bare, unpassivated (0001) surface of the α polymorph of Al2O3, Cl atom (bonded to W; Cl-W 2.29 Å) of intact adsorbed WOCl4, coverage 0.73 per nm²; PBEsol ΔSCF on r2SCAN+rVV10 geometries (remark: its lab check passed, but had no case like this; partly dissociated, with a bond stretched by over 18%; at best metastable, as a reacted form is lower; a bond of the surface opens; less sure, as electrons probably drifted into a level that the hole pulls down); core-level Cl 2p3/2 binding energy (from the vacuum level of the adsorbate-free surface, calibrated to one measured line): 204.41 eV